ωB97M-V/SMD//B3LYP-D4 with no outer waters run on aqueous [TeO(C2O4)(OH)3]⁻, distorted octahedral, singlet, ligand bound by 2 carboxyl O; ligand, in any protonation state: oxalate finished: WBI_min(Te–O_carboxyl) = 0.39, Te–O(ligand carboxyl) Wiberg bond order (max.) = 0.41, tellurium–oxo Wiberg bond order (WBO) = 0.99, smallest Wiberg bond order among the Te–OH bonds = 0.60, largest Wiberg index between tellurium and any coordinated OH⁻ = 0.62